When Cu2ZnZrS4 (I-42m) is calculated with DFT-r2SCAN, the dimensionless Fröhlich hole–phonon coupling constant is 1.24, the hole polaron binding energy is 46 meV and the effective LO phonon energy ħω_LO is 36 meV.
When BaSrTi2N4 (P4mm) is calculated with DFT-r2SCAN (remark: signs depend on the cell's orientation), the piezoelectric coefficient d15 is -9.1 pC/N, the piezoelectric coefficient d31 is -2.8 pC/N and the piezoelectric coefficient d33 is 10.0 pC/N.
When orthorhombic ZrSe5 (zirconium selenide) (Cmcm) is calculated with r2SCAN + SOC (remark: The undoped crystal's own electrons and holes change the coefficient by 10 μV/K or more up to 10¹⁸ per cm³ at 300 K, up to 10¹⁹ at 600 K and up to 10²⁰ at 900 K, and the second set's often at heavier doping and lower temperature too. Those values, of which some even have their sign reversed, hang on the gap, and on giving electrons and holes the same relaxation time. r2SCAN usually makes a gap too narrow. HSE06 gives these bands a gap of 0.19 eV), the undoped Seebeck coefficient at room temperature is -23 uV/K, the undoped Seebeck coefficient at 600 K is -30 uV/K and the undoped Seebeck coefficient at 900 K is -34 uV/K.
We ran DFT-r2SCAN on paraelectric lithium tantalate and found that its NN Li–O separation is 1.96 Å and its NN Ta–O separation is 1.98 Å.
We ran DFT-r2SCAN on BiInTa2O8 (P-1) (at 600 K) and found that its κL ∥ a (within one 100 nm grain) is 1.5 W m⁻¹ K⁻¹, its single-grain lattice thermal conductivity κl (b axis, 100 nm grain) is 1.4 W m⁻¹ K⁻¹ and its c-axis lattice thermal conductivity of a single 100 nm grain is 1.5 W m⁻¹ K⁻¹.
When defect chalcopyrite mercury gallium telluride (at 600 kelvin) is calculated with r2SCAN+rVV10, the phonon frequency below which 50% of the heat is carried is 20 cm^-1 and the phonon frequency below which 90% of the heat is carried is 54 cm^-1.
When tetragonal zinc tin phosphide (P-4m2) is calculated with r2SCAN + SOC (remark: The undoped crystal's own electrons and holes change the coefficient by 10 μV/K or more up to 10¹⁸ per cm³ at 900 K, and the second set's often at heavier doping and lower temperature too. Those values hang on the gap, and on giving electrons and holes the same relaxation time. r2SCAN usually makes a gap too narrow. HSE06 gives these bands a gap of 1.27 eV), the intrinsic conductivity per unit relaxation time (σ/τ) at T = 600 K is 0.0017 ×10¹⁸ per Ω m s and the intrinsic conductivity per unit relaxation time (σ/τ) at T = 900 K is 0.051 ×10¹⁸ per Ω m s.
When monoclinic lanthanum yttrium oxide (P21/m) is calculated with DFT-r2SCAN, the rms displacement u_rms of La along [100] at T = 298 K is 0.074 Å, the √⟨u_b²⟩ of La at 298 K is 0.068 Å, the rms vibrational amplitude of lanthanum in the c direction at 298 K is 0.082 Å, the rms displacement u_rms of Y along [100] at T = 298 K is 0.079 Å, the √⟨u_b²⟩ of Y at 298 K is 0.069 Å and the rms vibrational amplitude of yttrium in the c direction at 298 K is 0.069 Å.
When Mg2SeS (P3m1) is calculated with DFT-r2SCAN, the ion-clamped dielectric constant is 4.01, the ionic dielectric constant ε_ion is 2.58, the RI is 2.00, the Δn is 0.021, the normal-incidence reflectance below the band gap is 0.111 and the electronic polarizability volume is 11.7 Å³ per formula unit.
We ran r2SCAN+rVV10 on In2SbAs (I-42d) and found that its rms vibrational amplitude of indium in the c direction at 298 K is 0.120 Å, its square root of the mean-square displacement (MSD) of In along an axis normal to c at 298 K is 0.120 Å, its rms vibrational amplitude of antimony in the c direction at 298 K is 0.113 Å, its square root of the mean-square displacement (MSD) of Sb along an axis normal to c at 298 K is 0.110 Å, its rms vibrational amplitude of arsenic in the c direction at 298 K is 0.106 Å and its square root of the mean-square displacement (MSD) of As along an axis normal to c at 298 K is 0.109 Å.
We ran DFT-r2SCAN on hexagonal Ca2CuZn2P3 (calcium copper zinc phosphide) (P63/mmc) (at 300 kelvin) and found that its percentage ratio of third-order to harmonic forces under classical thermal sampling is 22, its percentage of the inverse lifetime of heat-carrying phonons due to four-phonon collisions is 6 and its off-diagonal contribution to lattice thermal conductivity in percent is 3.
When n-type conduction in orthorhombic SrMgO2 (strontium magnesium oxide) (Pnma) is calculated with HSE06 + SOC, the maximum PF/τ at room temperature is 2.5 ×10¹⁰ W/(m K² s), the maximum PF/τ at 600 K is 7.0 ×10¹⁰ W/(m K² s) and the maximum PF/τ at 900 K is 13 ×10¹⁰ W/(m K² s).
When monoclinic RuPSe (P21/c) is calculated with DFT-r2SCAN, the V/N is 16.4 Å³/atom.
We ran HSE06 + SOC on n-type conduction in monoclinic CaSnV2O8 (calcium tin vanadium oxide) (C2/m) and found that its absolute Seebeck coefficient S(T = 900 K) at doping level N = 1e+18 cm⁻³ is -796 uV/K, its absolute Seebeck coefficient S(T = 900 K) at doping level N = 1e+19 cm⁻³ is -598 uV/K, its absolute Seebeck coefficient S(T = 900 K) at doping level N = 1e+20 cm⁻³ is -399 uV/K and its absolute Seebeck coefficient S(T = 900 K) at doping level N = 1e+21 cm⁻³ is -199 uV/K.
When orthorhombic HgZnS2 (mercury zinc sulfide) (Pmn21) (at 300 kelvin) is calculated with DFT-r2SCAN, the a-axis lattice thermal conductivity is 1.8 W m⁻¹ K⁻¹, the b-direction phonon thermal conductivity kph is 0.93 W m⁻¹ K⁻¹ and the phonon thermal conductivity parallel to c is 1.3 W m⁻¹ K⁻¹.
We ran HSE06 + SOC on monoclinic Au2AsP2 (C2/m) and found that its intrinsic conductivity per unit relaxation time (σ/τ) at room temperature is 1.8 ×10¹⁸ per Ω m s, its intrinsic conductivity per unit relaxation time (σ/τ) at T = 600 K is 4.1 ×10¹⁸ per Ω m s and its intrinsic conductivity per unit relaxation time (σ/τ) at T = 900 K is 6.9 ×10¹⁸ per Ω m s.